formula, symmetry, case, method, electron affinity [eV]
WMo2S6, -, "Cr substituting for W in a sheet, 1 in 4", HSE06, 4.4
tetragonal Al2GeTe(110) slab, I-42d, t_film = 19.0 Å, r²SCAN, 4.2
tetragonal Al2In3Sb5(100) slab, I-4m2, t_film = 6.8 Å, HSE12s, 4.5
trigonal PdLi2Br6, P-31m, "2D form, 4 monolayers", HSE06+D3, 5.6
trigonal BSe, P-3m1, "2D form, layer number N = 1", HSE06+D3, 2.4
orthorhombic Y2MgBaO5(100) slab, Immm, t_film = 5.6 Å, PBEsol, 1.8
tetragonal In2BaTe4(101) slab, P4/nbm, t_film = 10.9 Å, HSE06, 3.9
orthorhombic Zn2MgS2Te(100) slab, Imm2, t_film = 4.0 Å, HISS, 2.8